Simulation summary

At the r2SCAN+D3(BJ) level, triclinic C₆H₁₆Cu₂N₂O₁₂ [#2] (remark: without LO-TO splitting) shows a highest zone-center phonon of 3560 cm-1. At the PET-OMAD-S (machine-learned potential) level, tetragonal Cu₃AgPd₅ [#119] (remark: without LO-TO splitting) shows a highest zone-center phonon of 254 cm-1. According to DFT (r2SCAN), tetragonal Sc₅Co₄Sn [#123] (remark: doubtful: it relaxed to a cell whose proportions differ from the given one's by over 8%; without LO-TO splitting) has a highest zone-center phonon of 302 cm-1. According to SevenNet-l3i5 (machine-learned potential), rhombohedral BaGa₂P₂O₇ [#155] (remark: without LO-TO splitting) has a highest zone-center phonon of 944 cm-1. According to PET-OMat-S (machine-learned potential), Ba4NiP [P2/m] (remark: without LO-TO splitting) has a highest zone-center phonon of 206 cm-1. At the DFT (PBEsol) level, rhombohedral MgLa₂SiO₆ [#148] (remark: without LO-TO splitting) shows a highest zone-center phonon of 759 cm-1. According to SevenNet-l3i5 (machine-learned potential), cubic PbCa₃O₄ [#221] (remark: without LO-TO splitting) has a highest zone-center phonon of 306 cm-1. At the r2SCAN+D3(BJ) level, monoclinic AgH₄C₂N₃Se₂ [#14] (remark: without LO-TO splitting) shows a highest zone-center phonon of 3570 cm-1. At the PET-OMat-S (machine-learned potential) level, cubic RhNi₇ [#225] (remark: without LO-TO splitting) shows a highest zone-center phonon of 299 cm-1. At the PET-OMAD-S+D3(BJ) (machine-learned potential) level, In2Al4As3Sb3 [P3m1] (remark: without LO-TO splitting) shows a highest zone-center phonon of 362 cm-1. According to PET-OMat-S (machine-learned potential), rhombohedral ZnHfO₃ [#148] (remark: without LO-TO splitting) has a highest zone-center phonon of 641 cm-1. At the SevenNet-l3i5 (machine-learned potential) level, tetragonal Ba₂ZrSnO₆ [#123] (remark: without LO-TO splitting) shows a highest zone-center phonon of 725 cm-1. At the PET-OMat-S (machine-learned potential) level, Co2Pt3Ni3 [Pm] (remark: without LO-TO splitting) shows a highest zone-center phonon of 237 cm-1. At the DFT (PBEsol) level, orthorhombic LaIrGe₂ [#63] (remark: without LO-TO splitting) shows a highest zone-center phonon of 254 cm-1. At the MACE-MPA-0 (machine-learned potential) level, orthorhombic TiTaO₄ [#36] (remark: without LO-TO splitting) shows a highest zone-center phonon of 876 cm-1. At the PET-OMat-S (machine-learned potential) level, monoclinic Zr₂Nb₂Si₃ [#12] (remark: without LO-TO splitting) shows a highest zone-center phonon of 433 cm-1. At the SevenNet-0+D3(BJ) (machine-learned potential) level, monoclinic HfZrS₃Se [#6] (remark: without LO-TO splitting) shows a highest zone-center phonon of 324 cm-1. At the MACE-MPA-0 (machine-learned potential) level, Ga2AlBN4 [Pm] (remark: without LO-TO splitting) shows a highest zone-center phonon of 865 cm-1. According to MACE-MPA-0+D3(BJ) (machine-learned potential), hexagonal InGaSeTe [#187] (remark: without LO-TO splitting) has a highest zone-center phonon of 255 cm-1. At the hybrid DFT (HSE06) level, hexagonal AgZrPd₂ [#194] (remark: without LO-TO splitting) shows a highest zone-center phonon of 212 cm-1. According to PET-OMat-S (machine-learned potential), rhombohedral LiTi₂C [#166] (remark: without LO-TO splitting) has a highest zone-center phonon of 652 cm-1. According to SevenNet-l3i5 (machine-learned potential), monoclinic AsSbSeTe₂ [#5] (remark: doubtful: it relaxed to a cell whose proportions differ from the given one's by over 8%; without LO-TO splitting) has a highest zone-center phonon of 226 cm-1. According to SevenNet-0 (machine-learned potential), cubic LiBa₄Nb₃O₁₂ [#229] (remark: without LO-TO splitting) has a highest zone-center phonon of 736 cm-1. At the DFT (PBEsol) level, LaNiGa5 [P4/mmm] (remark: without LO-TO splitting) shows a highest zone-center phonon of 220 cm-1.